AlPS4 [C2/m], (001) surface
functional: r2SCAN+rVV10
surface energy γ: 0.14 J m⁻²

tetragonal CaTiO3 [I4/mcm], (100) surface
functional: DFT (r2SCAN)
surface energy γ: 1.16 J m⁻²

TiVMo [P3m1, #156], (01$\bar{1}$1)-oriented surface
functional: DFT (r2SCAN)
surface energy γ: 2.39 J m⁻²

AgCd$_{2}$AlS$_{4}$ [Pmn2$_{1}$, #31], (230)-oriented surface
functional: r2SCAN+rVV10
remark: perhaps lowered by a distortion
surface energy γ: 0.57 J m⁻²

CsCl-type nickel monosilicide, (100)-oriented surface, no spin
functional: DFT (r2SCAN)
surface energy γ: 0.41 J m⁻²

Ta$_{6}$CN$_{2}$ [P$\bar{3}$1m, #162], (11$\bar{2}$2)-oriented surface
functional: DFT (r2SCAN)
surface energy γ: 3.22 J m⁻²

FeCoAl$_{2}$ [I4/mmm, #139], (114)-oriented surface
functional: DFT (r2SCAN)
surface energy γ: 2.40 J m⁻²

BaMg$_{2}$Ga$_{2}$N$_{4}$ [P4/m, #83], (100)-oriented surface
functional: DFT (r2SCAN)
surface energy γ: 1.26 J m⁻²